Calculations on a (0001) slab of trigonal NiCuSb₂ [P3̄m1] (slab: large) with BEEF-vdW, on RPBE's structures yield an adsorption energy ΔE_Cl calculated with the BEEF-vdW functional of -1.34 eV, an E_ads of OH (BEEF-vdW) of -0.29 eV and a chlorine adsorption energy minus OH adsorption energy calculated with the BEEF-vdW functional of -1.05 eV.
With BEEF-vdW, on RPBE's structures, we obtain for the (31-3) surface of Mg5Cd2In5 [C2/m] (remark: relaxed again to a volume 8% larger than its try's) an adsorption energy ΔE_Cl calculated with the BEEF-vdW functional of -1.81 eV.
Calculations on a (301) slab of tetragonal Al₈Si [I4/mmm] (slab: large) with BEEF-vdW, on RPBE's structures yield an adsorption energy ΔE_Cl calculated with the BEEF-vdW functional of -1.36 eV.
With BEEF-vdW, on RPBE's structures, we obtain for a (101̄) slab of monoclinic Ti₂NbC₂ [C2/c] an adsorption energy ΔE_Cl calculated with the BEEF-vdW functional of -2.83 eV.
With BEEF-vdW, on RPBE's structures, we obtain for a (101̄0) slab of hexagonal Mg₇In₄ [P6̄m2] an adsorption energy ΔE_Cl calculated with the BEEF-vdW functional of -2.15 eV.